{"formula": "AlVRe2", "sg": "F-43m", "xc": "MS2", "atomic volume [Å3/atom]": 14.0}
{"formula": "Mg3CdMnZnO6", "sg": "Cm", "xc": "PET-OMat-S (machine-learned potential)", "atomic volume [Å3/atom]": 13.3}
{"formula": "ordered Ge0.75Si0.25", "sg": "R-3m", "xc": "GFN1-xTB (tight binding)", "theoretical energy gap between occupied and unoccupied states [eV]": 0.000}
{"formula": "SrCd2PSb", "sg": "P3m1", "case": "(11-20) surface, 9.0 Å film", "xc": "vdW-DF-cx", "theoretical direct band gap [eV]": 0.567}
{"formula": "ordered CsMg0.5Cd0.5Br3(10-10) slab", "sg": "P-3m1", "case": "slab thickness = 13.1 Å", "xc": "r²SCAN", "average nearest-neighbour interatomic distance [Å]": 2.901, "slab thickness d between the centres of the outermost atoms [Å]": 11.05, "minimum interatomic distance [Å]": 2.667}
{"formula": "α-Co2Si", "experimental value": "formation enthalpy -27.6 kcal/mol (Co2Si type, orthorhombic)", "xc": "GGA-PBEsol", "E_f [eV/atom]": -0.54}
{"formula": "Ca6As3Br2Cl", "sg": "P31m", "xc": "GGA-PBEsol", "total (electronic + ionic) dielectric constant": 9.8}
{"formula": "Zr2CSi", "sg": "Pmc21", "case": "neutral H interstitial, supercell of 32 atoms", "xc": "GGA-PBE", "mean density of states in a window of roughly ±0.4 eV centred on EF [states/eV per atom]": 0.317}
{"formula": "MnNbAs2(11-20) slab", "sg": "P-3m1", "case": "slab thickness = 6.8 Å", "xc": "PW91", "mean density of states in a window of roughly ±0.2 eV centred on EF [states/eV per atom]": 0.912, "spin polarisation near the Fermi level [%]": -26.75, "maximum local spin moment [Bohr magnetons]": 3.353}
{"formula": "Ni6CuInAu4", "sg": "Pmm2", "xc": "PET-OMat-S (machine-learned potential)", "remark": "doubtful: the cell and its end members may not have kept one structure", "formation energy referenced to the Pmm2 phases of Ni6CuIn5 and Ni6CuAu5 [meV per atom]": -32.97}
{"formula": "Ni(0 0 1) slab", "sg": "Fm-3m", "case": "slab thickness = 8.7 Å", "experimental value": "work function 5.22 eV ((001) face)", "xc": "GGA-PBEsol", "vacuum work function [eV]": 5.06}
{"formula": "ordered Na0.5Li0.5O4Cl", "sg": "Amm2", "xc": "HSE06@PBE", "theoretical Eg [eV]": 7.49}